First-principles data

* HfVSiO$_{6}$ [P3m1, No. 156], at 10 GPa: r2SCAN+rVV10 mean density of states in a window of roughly ±0.2 eV centred on E$_{F}$ 0.538 states/eV per atom, spin polarisation near the Fermi level 100 %, maximum spin magnetic moment on a single atom 1.145 μB
* Ge$_{2}$Si$_{3}$C$_{3}$Sn$_{2}$ [P3m1, No. 156]: LDA mean density of states in a window of roughly ±0.2 eV centred on E$_{F}$ 0.151 states/eV per atom
* Ta$_{3}$Ge$_{2}$Si$_{4}$ [Fmm2, No. 42]: PBEsol mean density of states in a window of roughly ±0.2 eV centred on E$_{F}$ 0.267 states/eV per atom
* Co$_{3}$NiSiPb [P3m1, No. 156]: PBE mean density of states in a window of roughly ±0.2 eV centred on E$_{F}$ 1.166 states/eV per atom, spin polarisation near the Fermi level -44.35 %, maximum spin magnetic moment on a single atom 0.891 μB
* PbSi3C2Ge2 [Cm]: PBE mean density of states in a window of roughly ±0.2 eV centred on E$_{F}$ 0.253 states/eV per atom
* strontium copper antimonide (SrCuSb) [P6$_{3}$/mmc, No. 194], biaxially strained by +3% in the (0001) plane, cell otherwise fixed: vdW-DF2 mean density of states in a window of roughly ±0.2 eV centred on E$_{F}$ 0.013 states/eV per atom, elastic strain energy 18.54 meV per atom, mean biaxial stress (tension positive) 3.169 GPa
* Ag-Au-In compound AgAu$_{4}$In [P-6m2, No. 187]: WC mean density of states in a window of roughly ±0.2 eV centred on E$_{F}$ 0.282 states/eV per atom
* indium niobium sulfide (InNbS$_{4}$) [P-6m2, No. 187]: optB86b-vdW mean density of states in a window of roughly ±0.2 eV centred on E$_{F}$ 0.969 states/eV per atom
* AuCu3-type YSn$_{3}$ [Pm-3m, No. 221]: LDA (remark: doubtful) mean density of states in a window of roughly ±0.2 eV centred on E$_{F}$ 0.491 states/eV per atom
* Co7Cu3 [P3m1], on the lattice of Co7Pd3: PBE mean density of states in a window of roughly ±0.2 eV centred on E$_{F}$ 0.858 states/eV per atom, spin polarisation near the Fermi level -61.48 %, maximum spin magnetic moment on a single atom 1.733 μB
* Ag3In3Bi2 [Pm]: r2SCAN mean density of states in a window of roughly ±0.2 eV centred on E$_{F}$ 0.368 states/eV per atom
* Ga$_{2}$Al$_{2}$N$_{2}$AsP [P2, No. 3], +1% biaxial strain parallel to (001): PBE (remark: doubtful) mean density of states in a window of roughly ±0.2 eV centred on E$_{F}$ 0.106 states/eV per atom
* Zr$_{2}$S$_{3}$Te [P3m1, No. 156]: PBE+D3(BJ) mean density of states in a window of roughly ±0.2 eV centred on E$_{F}$ 0.222 states/eV per atom
* CoCu2Al [R3m]: LDA mean density of states in a window of roughly ±0.2 eV centred on E$_{F}$ 0.742 states/eV per atom, average band velocity magnitude at E$_{F}$ 3.046 10⁵ m/s, spin polarisation near the Fermi level -44.51 %, maximum spin magnetic moment on a single atom 0.949 μB
* Ge5Si3C2 [R3m], -1.5% biaxial strain in the (0001) plane: PBEsol mean density of states in a window of roughly ±0.2 eV centred on E$_{F}$ 0.152 states/eV per atom, mean biaxial stress (tension positive) -2.557 GPa
* hafnium platinum vanadium telluride (HfPtVTe$_{6}$) [P3m1, No. 156]: PBE+D3(BJ) mean density of states in a window of roughly ±0.2 eV centred on E$_{F}$ 0.507 states/eV per atom, spin polarisation near the Fermi level 51.49 %, maximum spin magnetic moment on a single atom 1.586 μB